First-principles data

Crystal; Symmetry; System; Functional; Remark; ΔE_sub [eV]
MgP2H10O10; P-1, no. 2; germanium on the phosphorus site (Ge_P), 1/4 substitution; HSE06+D3(BJ); doubtful: it includes the strain energy of another functional's geometry; 4.2